| formula | symmetry | system | method | density of states within about 0.4 eV of the Fermi level [states/eV per atom] |
|---|---|---|---|---|
| UB2 | P6/mmm | neutral O interstitial, 36-atom cell | AM05+U | 0.794 |
| cubic perovskite BaNbO3 | Pm-3m | As dopant on a Nb site (As_Nb), 1 out of 7 | OFR2 | 0.213 |
| HfTaSe | P4/nmm | Mo substituting for Ta, 1 in 8 | HSE06+D3(BJ) | 0.377 |
| orthorhombic PdCuSn4 | Fmmm | Cd dopant on a Cu site (Cd_Cu), 1 out of 4 | r2SCAN | 0.384 |
| rhombohedral Ge3Te4 | R-3m | Pb dopant on a Ge site (Pb_Ge) (site 1 of 2), 1 out of 12 | LDA | 0.551 |
| monoclinic Hf2Co3Si4 | P21/c | neutral Hf vacancy defect (Vac_Hf), supercell of 36 atoms | HSE06 | 0.311 |
| trigonal Mn2Fe5Co | P3m1 | - | PBEsol | 1.279 |
| tetragonal RuPt12Pd3 | P4/mmm | - | PBEsol | 1.480 |
| orthorhombic La2RuFeSi4 | Amm2 | neutral Ru vacancy defect (Vac_Ru), supercell of 32 atoms | HSE06 | 0.356 |
| Hf2TaZr3GaBi2 | Amm2 | - | WC | 0.646 |
| orthorhombic Ba2PtPd3Ga4 | C222 | Li dopant on a Ga site (Li_Ga) (site 2 of 3), 1 out of 12 | HSE06 | 0.420 |
| tetragonal AgCu2SbTe4 | I-42m | I dopant on a Te site (I_Te), 1 out of 20 | PBEsol | 0.383 |
| TaPt9Ga2 | P4/mmm | neutral Pt vacancy (site 1 of 4), 24-atom cell | HSE06 | 0.343 |
| fluorite-type cobalt disilicide | - | - | optB86b-vdW | 0.387 |
| monoclinic Nb2CoSi2 | C2/m | Pt dopant on a Co site (Pt_Co), 1 out of 6 | HSE06 | 0.344 |
| rhombohedral Be3Nb | R-3m | neutral Nb vacancy defect (Vac_Nb) (16-fold site), supercell of 48 atoms | PBEsol | 0.364 |